- SnTe [P63/mmc]: DFT-PBEsol incompressibility 43 GPa [measured: SnTe (cubic, Fm-3m): bulk modulus = 43.3 GPa (single crystal, 250 K, from single-crystal elastic constants)]
- Ga1 Mn2 Ta1 [Fm3̄m]: MACE-MPA-0 (machine-learned potential) incompressibility 199 GPa
- MgCoAl4O8 [F-43m]: DFT-HSE06 incompressibility 207 GPa
- Co3Cu2Al [C2/m]: EAM (force field) (remark: doubtful: it relaxed to a cell whose proportions differ from the given one's by over 8%) incompressibility 98 GPa
- Al5 Cu4 Fe1 [P4/mmm]: MACE-MPA-0 (machine-learned potential) incompressibility 127 GPa
- AgCd2AlSe4 [Cm]: PET-OMat-S (machine-learned potential) incompressibility 44 GPa
- HfTa2Fe3 [P4/mmm]: DFT (LDA) incompressibility 235 GPa
- Cu2 Mn1 S1 Se3 Si1 [Cm], using the Cu₂CdSiSSe₃ cell parameters: DFT-r2SCAN incompressibility 60 GPa
- Fe1 Ni3 [Pmmm]: DFT-r2SCAN incompressibility 208 GPa
- Cd2 Hg1 S2 Se1 [P3m1]: DFT-r2SCAN incompressibility 57 GPa
- NbS (niobium monosulfide) [Fm3̄m]: DFT (LDA) incompressibility 194 GPa
- Ca3 Mg4 Sr1 [P4/mmm]: DFT-PBEsol incompressibility 25 GPa
- Pd1 S6 Ti2 [P1̄]: SevenNet-0+D3(BJ) (machine-learned potential) incompressibility 59 GPa
- Cu1 Ni1 [Pmma], using the CuPt cell parameters: DFT-PBEsol incompressibility 57 GPa
- Cu2 Mn1 S4 Ti1 [Fmm2], using the Cu₂MnZrS₄ cell parameters: DFT-PBEsol incompressibility 66 GPa
- Cd4 Hg1 Te6 Zn1 [P3m1]: SG4 incompressibility 42 GPa